Computed values

Crystal & Symmetry & System & Method & Remark & Result \\
\hline
P42/nmc-phase Hf$_{0.5}$Zr$_{0.5}$O$_2$ whose cation sites are 12.5% Ga and whose O sites are 3.12% vacant, the vacancies compensating the dopant & - & clamped to the polar phase's (001) plane at -2% biaxial strain, in its own lowest orientation, one quasi-random Hf14Zr14Ga4O62 cell & r2SCAN+rVV10 & the tetragonal cell is distorted, and is tetragonal only on average & average effective coordination number of O 3.2; mean bond length of oxygen atoms 2.097 Å \\
MoSi$_2$ (C11b) (211) twin boundary with As on Si sites & - & one solute atom per 0.85 nm² & RPBE & not checked against measurements & change in Griffith work of interfacial separation per solute atom (Rice-Wang, negative if embrittling), solute kept at the site where cleavage finds it -0.29 eV \\
rubidium–lanthanum neutral-atom pair in isolation & - & lowest electronic state found & scalar-relativistic r2SCAN & - & E$_{HOMO}$ at R = 2.4 Å -2.82 eV; E$_{HOMO}$ at R = 2.6 Å -2.77 eV; E$_{HOMO}$ at R = 2.8 Å -2.75 eV; E$_{HOMO}$ at R = 3 Å -2.71 eV; E$_{HOMO}$ at R = 3.25 Å -2.66 eV \\
gas-phase formation of SiHCl(CH$_3$)$_2$ and SiH$_2$ClCH$_3$ from SiH(CH$_3$)$_3$ and SiH$_2$Cl$_2$ via ligand exchange & - & - & CCSD(T)//ωB97X-D3(BJ) & not checked against measurements & 298 K reaction enthalpy -19.2 kJ/mol \\
V_O in amorphous In-Ga-Zn-O (In:Ga:Zn = 2:3:1 at. ratio) & - & 174-atom sample no. 8, Fermi level at the conduction band minimum, against ½O2 & HSE06 (relaxed in HSE06) & a learned potential made the glass; not checked against measurements & formation energy of the most favorable site in the 0 charge state 2.32 eV \\
the reaction SiHBr3* → SiHBr2* + Br* on Mo(110) & - & - & harmonic transition-state theory on RPBE//rev-vdW-DF2 & it probably has a faster way to split; the reactant is unbound in this method, so this means little & log10 k$_f$(200 °C) in s⁻¹ 12.4; log10 k$_f$(300 °C) in s⁻¹ 12.4; log10 k$_f$(400 °C) in s⁻¹ 12.4 \\
an O vacancy holding one H in amorphous In-Ga oxide (In:Ga = 1:1) & - & mean over sites & HSE06 & a learned potential made the glass; not checked against measurements & insertion energy per H into the vacancy from H$_2$ gas, empty charge state 0, filled charge state +1, E$_F$ = CBM (negative means favourable) -0.26 eV; insertion energy per H into the vacancy from H$_2$ gas, empty charge state +2, filled charge state +1, E$_F$ = CBM (negative means favourable) -0.31 eV \\
Si dangling bond back-bonded to one Ge, one O and one Si near the interface of HfO$_2$/SiO$_2$ on Si$_{0.75}$Ge$_{0.25}$(001) pseudomorphically strained to Si & - & 0.6 Å into the Si0.75Ge0.25 from interface 1, the upper (001) face of Si0.75Ge0.25 against SiO2, total charge 0, reaction: Si-H + NH3 → Si-NH2 + H2 & r2SCAN + harmonic transition-state theory & one path at one site in one model; an end point may not be fully relaxed; only H's modes are counted; no tunnelling; not checked against measurements & ratio of forward rate constants for H and D, k$_f$(H)/k$_f$(D), at 125 °C 2.7; ratio of forward rate constants for H and D, k$_f$(H)/k$_f$(D), at 400 °C 1.9 \\
a-SiO$_2$ with 4.1 F/nm² & - & reaction RuO4 → RuO4 (which only trades O with the surface, and is left with no bond to it), 1.45 nm² cell & HSE06-D3(BJ)//r2SCAN+rVV10 & not checked against measurements; a product has no bond to the surface, and might desorb; one patch of a glass that a learned potential made; other bonds change too; the slab has a lower form & ΔE, separated reactants → adsorbed products -0.37 eV \\
gas-phase reaction HfCp2Me2 + NH3 → HfCpMe2(NH2) + CpH & - & - & transition-state theory on ωB97M(2)//PBE0-D3(BJ) & not checked against measurements; the barrier from the reactants' complex may be much higher & log10 of the pseudo-first-order rate constant in s⁻¹ at 100 Pa of co-reactant and 200 °C -14.5; log10 of the pseudo-first-order rate constant in s⁻¹ at 100 Pa of co-reactant and 300 °C -11.5; log10 of the pseudo-first-order rate constant in s⁻¹ at 100 Pa of co-reactant and 400 °C -9.3 \\
bare anatase TiO$_2$(101) & - & etch step *Ti + *OH + HF(g) → *Ti-F + H2O(g) (HF turning OH into H2O; once the site has reacted with 1 HF), 1.16 nm² cell & r2SCAN+rVV10 & not checked against measurements; a better way to the gas may need less & product desorption energy 0.87 eV \\
InGaZnO$_4$ in a low-density amorphous state at 4.75 g/cm³ & - & O atom (neighbours Zn at 1.83 Å (which has 3 O), Ga at 1.88 Å (4 O), In at 2.08 Å (4 O); 3.21 Å from the defect) at an O vacancy (charge +2; the missing O was bonded to 2 In and 1 Zn; nearest metals Zn at 2.4 Å, Zn at 2.8 Å, In at 2.9 Å, Ga at 3.9 Å and Zn at 4.0 Å) & LAK on r2SCAN geometries & such values missed their lab check; a learned potential made the glass; includes a lasting rearrangement of the glass & C_Q(¹⁷O) 4.56 MHz; asymmetry parameter η of the electric field gradient tensor 0.17 \\
HfO$_2$($\bar{1}$11) (monoclinic, clean surface) & - & F atom (in F3Si; bonded to Si, and to Hf of the surface) of reacted SiF4 (split into F3Si (on Hf and O) and F (on Hf)), coverage 0.76 per nm² & PBEsol ΔSCF on r2SCAN+rVV10 geometries & not checked against measurements; other products may be lower & F 1s binding energy shift relative to F bonded to Si in gas-phase SiF$_4$ -1.62 eV \\
gas-phase dissociative ionization e⁻ + HfCl(OMe)3 → HfCl(OMe)2⁺ + OCH3 + 2 e⁻ & - & - & PBE0-D3(BJ)//ωB97X-D3(BJ) & not checked against measurements & thermodynamic threshold energy at 0 K 11.47 eV \\
regular In–O bond near the interface between amorphous InGaZnO$_4$ and amorphous SiO$_2$ on top of it & - & 1.8 Å into the amorphous InGaZnO4 from interface 1, total charge 0, reaction: among the atoms of In-O + HF, a step that breaks In-O, In-O, Zn-O, Zn-F, Zn-O and O-H and forms In-O, In-F, Zn-O, Zn-O and O-H & r2SCAN+rVV10 & one path at one site in one model; a more direct path may be much lower; may include a change elsewhere in the stack; not checked against measurements & apparent activation energy relative to the separated neutral site and gas-phase HF 0.55 eV \\
wurtzite GaN co-doped with Zn (16.7% of cation sites) and Sn (16.7% of cation sites) & - & stress-free, one quasi-random Ga32Zn8Sn8N48 cell, single domain & r2SCAN+rVV10 & - & clamped-ion piezoelectric stress constant e33 -0.83 C m⁻²; internal-relaxation part of the piezoelectric stress coefficient e33 1.78 C m⁻²; elastic stiffness coefficient C33, clamped-ion contribution 423 GPa \\
gaseous TaF3⁺ & - & doublet, cation of: tantalum trifluoride & ωB97X-D3(BJ) & - & zero-point vibrational energy (ZPVE) 0.170 eV \\
rs-AlN with 25 cation% Ca and 25 cation% Hf & - & stress-free, one quasi-random Al24Ca12Hf12N48 cell & LDA & the same calculation in r2SCAN+rVV10 missed its lab check & ΔE relative to wurtzite -0.3 meV per formula unit \\
gas-phase protolysis Rh(acac)(cod) + N2H4 → Rh(NH2NH)(cod) + Hacac & - & Hacac: acetylacetone (enol), acac: acetylacetonate, cod: 1,5-cyclooctadiene & PBE0-D3(BJ)//ωB97X-D3(BJ) & the same calculation in ωB97M-V missed its lab check on transition metals' reaction enthalpies & 298 K reaction enthalpy 92.0 kJ/mol \\
Hf(OMe)4 adsorbed on β-Si3N4(0001) with 6.0 NH2 and 6.0 NH per nm² & - & coverage 0.67 per nm², intact & r2SCAN+rVV10 & not checked against measurements; counts from the monomer, though the vapour can be largely dimers & adsorption energy E$_{ads}$ (negative = exothermic) -1.24 eV \\
SiO2 on Si(001) under 1.5% biaxial tension & - & Si dangling bond (backed by three Si, a centre of the Pb family) near the interface, 0.9 Å into the Si from interface 1 & HISS & one site in one model; the same calculation in HSE06 failed its lab check & Hubbard U of the defect level, U_eff, with q = 0 as the middle charge state 1.15 eV \\
Ge3≡Ge• dangling bond near the GeO$_2$/Ge(001) interface & - & 1.5 Å into the Ge from interface 2, total charge 0, reaction: Ge• + H2 → Ge-H + H & LC-ωPBE + transition-state theory with a kT/h prefactor & one path at one site in one model; the released atom ends up bonded, not free; not checked against measurements & log10 of the ZPE-corrected reverse rate constant in s⁻¹ at 125 °C 9.7; log10 of the ZPE-corrected reverse rate constant in s⁻¹ at 400 °C 11.2 \\
GaP & F$\bar{4}$3m & nitrogen on a phosphorus site at an antiphase domain boundary lying on (110), after sliding sideways from the ideal structure, charge 0, relative to its site in the bulk & PBEsol on rescaled r2SCAN geometries (VASP) & not checked against measurements; the reference site may not be converged & site energy at 1.0 Å from the fault center with 1 P and 3 Ga neighbors 0.225 eV; segregation energy at a site with 4 gallium neighbours, 2.9 Å from the fault centre -0.206 eV \\
gas-phase silylation reaction AlH(CH$_3$)$_2$ + Si$_2$H$_6$ → AlH(SiH$_3$)(CH$_3$) + SiH$_3$CH$_3$ & - & - & r2SCAN-D4//ωB97X-D3(BJ) & not checked against measurements & 298 K reaction enthalpy 3.2 kJ/mol \\